First-principles data

formula  space group  case  method  result  lab value
Zn4SSe2Te  P3m1  -  Stillinger-Weber (force field)  c44 27.76 GPa; Poisson's ratio from the Hill-averaged bulk and shear moduli 0.321; longitudinal sound velocity vl (polycrystalline) 5.069 km/s; aggregate shear-wave velocity VS 2.604 km/s; Debye temperature ΘD from the average sound velocity 302.4 K  -
In2GaAlSe6  Cm  -  DFT (LDA)  ΔEf -0.6 eV per atom  -
W2MoGe3Si3  Cm  (001) in-plane biaxial strain of -0.75%  DFT-PBE  mean atomic volume 14 Å3/atom  -
Ag3Cd  P63/mmc  +1.5% uniaxial strain along [0001]  revTPSS  near-Fermi-level density of states (DOS, window half-width ≈ 0.2 eV) 0.230 states/eV per atom  -
SnGeSi2O8  Pm  -  SevenNet-l3i5+D3(BJ) (machine-learned potential)  Voigt–Reuss–Hill shear modulus 141.6 GPa; polycrystalline Young's modulus (Hill) 356.0 GPa  -
ordered Sb2Se1.5Te1.5  Pmn2_1  (010) in-plane biaxial strain of +1%  PBE+D3  calculated VBM–CBM gap 0.3 eV  unstrained Sb2Se1.5Te1.5 (alloy): optical gap 0.09 eV (optical properties)
GaB2N2P  Cm  at p = 5 GPa  rev-vdW-DF2  conduction-band effective mass 0.97 m₀  -
Sc2MnFeO6  Fm-3m  -  PET-OMat-S (machine-learned potential)  mean atomic volume 11 Å3/atom  -